Computed values

bare W(110), MoOCl4 adsorbed on a full inhibitor layer of aniline (bound by aniline → C6H6N* + ½ H2; 2.0 per nm²), less one molecule per cell,, 1.48 nm² cell by transition-state theory on optB88-vdW//r2SCAN+rVV10 (remark: not checked against measurements; with estimated vibrations) -> Arrhenius activation energy of molecular desorption at 400 °C 6.04 eV, log10(k_des/s⁻¹) for molecular desorption at 250 °C -40.3, log10(k_des/s⁻¹) for molecular desorption at 400 °C -27.3, log10(k_des/s⁻¹) for molecular desorption at 550 °C -19.1
amorphous SiOₓ (x = 1.5) containing one interstitial In atom, +1 charge state, average over supercells by PBEsol on r2SCAN geometries (remark: not checked against measurements; the glass is a bond-switching model) -> diffusion barrier for 10 Å of travel starting at the global-minimum site 1.21 eV
dissociation of gaseous MgCl(NH₂)⁺ into Mg(NH₂) and Cl⁺ by ωB97M-V//ωB97X-D3(BJ) (remark: not checked against measurements) -> ΔE_diss(0 K) 8.96 eV
zinc blende Al₀.₇₅Sc₀.₂₅N co-doped with 2.08% Zn and 2.08% Si on the cation sites, zero stress, one Al₃₄Sc₁₂SiZnN₄₈ special quasirandom structure (SQS) by DFT-LDA (remark: not checked against measurements) -> cell length a 4.457 angstrom
4H-SiC, La(C), 2b site, CN = 4 (Si), d_avg = 1.88 Å by HSE06 hybrid DFT (remark: not checked against measurements) -> zero-phonon line for hole capture in charge state -1 2.22 eV, dFC (hole capture, initial charge state -1) 0.26 eV, avg. phonon energy (h⁺ capture at q = -1) 81 meV, lower-bound Huang-Rhys factor for capture of a hole by the defect with charge -1 3.2, crossing-point barrier for nonradiative multiphonon hole capture by the center in charge state -1 3.77 eV, vertical emission energy for radiative hole capture by the -1 state 1.96 eV
am-InGaZnO₄, O atom (bonded to 3 In and 1 Ga at 1.83 to 2.27 Å), quenched, defect-free, sample ID 5 by r2SCAN with semicore states (remark: such values missed their lab check; a learned potential made the glass) -> nuclear quadrupole coupling constant C_Q of ¹⁷O -2.23 MHz
gaseous SiMe3(NCO)⁺, doublet, cation of: (isocyanato)trimethylsilane by ωB97X-D3(BJ) -> shortest Si–C bond length (central atom to ligand) 1.834 angstrom, maximum Si–C distance (central atom to ligand) 2.192 angstrom, silicon–nitrogen distance 1.661 angstrom, smallest ∠(C–Si–C) 100 degrees, largest carbon–silicon–carbon bond angle 121 degrees, minimum C-Si-N angle 98 degrees
Co (P63/mmc), O migration by the interstitial mechanism, ferromagnetic, at the highest saddle for diffusion in three dimensions, O next to 4 Co by RPBE -> Bader charge on O -1.00 e, O Bader volume 7.9 Å^3, μ(O) 0.15 μ_B, total magnetic moment change ΔM with respect to the pristine host -0.1 μ_B
clean TiN(100) surface, reaction [C2H3O2]* + TiCl4 → Cl* + [C2H3O2]TiCl3* at a full inhibitor layer of acetic acid (bound by AcOH → C2H3O2* + ½ H2; 5.6 per nm²), supercell area 1.78 nm², p_gas = 10 Pa by transition-state theory on rev-vdW-DF2//r2SCAN+rVV10 (remark: not checked against measurements; an unconfirmed saddle; the adsorbed precursor is ionized, so this holds only at about one per cell; with estimated vibrations) -> Arrhenius activation energy Ea with the adsorbed state as initial state, T = 250 °C 0.62 eV, log k (base 10, k in s⁻¹) for the surface reaction from the adsorbed state at 250 °C 5.1, log10(forward TOF / s⁻¹) at 250 °C, without the back reaction -2.4
Pt(110) substrate with a pseudomorphic W coating by RPBE (remark: the same calculation in r2SCAN+rVV10 missed its lab check on wetting; the program warned about an electronic state) -> incremental formation energy per atom of layer 1 vs. unstrained bulk metal (negative values indicate wetting) 0.48 eV, film growth energy per atom for monolayer 2, referenced to the relaxed bulk metal 0.54 eV, film growth energy per atom for monolayer 3, referenced to the relaxed bulk metal 0.28 eV, change in surface free energy from the first ML at 0 K, with the metal chemical potential set to the bulk metal 0.68 J/m², binding energy per atom of the first monolayer relative to free atoms (positive = bound) 7.18 eV, energy per atom to bury the first monolayer beneath the top substrate layer -1.19 eV
diamond cubic Si, Sc(Si), charge 0, spin 1/2, about Cs symmetry, nucleus: Si with 3 Si at 2.32 Å and 1 Sc at 2.67 Å, with the most spin by r2SCAN on HSE06 geometries (remark: sensitive to the k-mesh) -> local spin population from Voronoi analysis 0.339 electrons
organosilicate glass (SiCOH) with CH2 as a quarter of its bridges (modelled as Si32C16O48H32), one He atom, at one cell's bottleneck, centred 1.88 Å from the nearest atom of the undisturbed glass, closest contact He to H 2.03 Å by r2SCAN+rVV10 (remark: the glass is a bond-switching model) -> length of the activated jump 4.6 angstrom, max net atomic shift over the hop (glass atoms only) 0.1 angstrom, single-hop migration barrier from the shallower site (coarser settings) 0.09 eV, activation energy for that single hop out of the deeper well (coarser computational settings) 0.11 eV